Calculated properties

[DFT-r2SCAN] BaY2O4 (Pnma), at 300 K: lattice thermal conductivity = 5.3 W/(m K), isotopically pure lattice thermal conductivity = 5.3 W/(m K), lattice thermal conductivity in 100 nm grains = 3.7 W/(m K), lattice thermal diffusivity = 2.3 mm²/s, isochoric heat capacity = 2.26 MJ/(m³ K), heat capacity weighted anharmonic linewidth percent of frequency = 2.1; vs expt.: thermal conductivity = 3.1 W/(m K) (orthorhombic, 298 K)
[r2SCAN+U] BaCoP2O8 (R-3), at 300 K: lattice thermal conductivity = 5.6 W/(m K), isotopically pure lattice thermal conductivity = 5.6 W/(m K), lattice thermal conductivity in 100 nm grains = 4.1 W/(m K), lattice thermal diffusivity = 2.5 mm²/s, isochoric heat capacity = 2.26 MJ/(m³ K), heat capacity weighted anharmonic linewidth percent of frequency = 1.6
[DFT-r2SCAN] melilite-type ZnBa2Ge2O7, at 600 K: lattice thermal conductivity (a) = 1.4 W/(m K), lattice thermal conductivity (b) = 1.4 W/(m K), lattice thermal conductivity (c) = 1.1 W/(m K)
[r2SCAN+U] VBaAs2O8 (P21/c), at 600 K: lattice thermal conductivity (a) = 0.87 W/(m K), lattice thermal conductivity (b) = 0.92 W/(m K), lattice thermal conductivity (c) = 0.96 W/(m K)
[DFT-r2SCAN] LaY7O12 (I212121), at 600 K: lattice thermal conductivity = 4.4 W/(m K), isotopically pure lattice thermal conductivity = 4.4 W/(m K), lattice thermal conductivity in 100 nm grains = 3.0 W/(m K), lattice thermal diffusivity = 1.7 mm²/s, isochoric heat capacity = 2.56 MJ/(m³ K), heat capacity weighted anharmonic linewidth percent of frequency = 3.4
[r2SCAN+U] NiKAsO4 (R-3), at 600 K: lattice thermal conductivity (a) = 2.9 W/(m K), lattice thermal conductivity (b) = 2.9 W/(m K), lattice thermal conductivity (c) = 1.4 W/(m K)
[r2SCAN+rVV10] Mo3WTe2Se2S4 (P3m1), at 600 K (remark: metallic, and in good metals electrons carry most of the heat; the lattice part leaves out scattering by electrons, so may be too high): lattice thermal conductivity = 20 W/(m K), isotopically pure lattice thermal conductivity = 21 W/(m K), lattice thermal conductivity in 100 nm grains = 11 W/(m K), lattice thermal diffusivity = 9.9 mm²/s, isochoric heat capacity = 1.97 MJ/(m³ K), heat capacity weighted anharmonic linewidth percent of frequency = 0.67
[DFT-r2SCAN] Ag2La2O2TeSe (P4mm), at 300 K: lattice thermal conductivity = 1.4 W/(m K), isotopically pure lattice thermal conductivity = 1.4 W/(m K), lattice thermal conductivity in 100 nm grains = 1.2 W/(m K), lattice thermal diffusivity = 0.76 mm²/s, isochoric heat capacity = 1.81 MJ/(m³ K), heat capacity weighted anharmonic linewidth percent of frequency = 6.9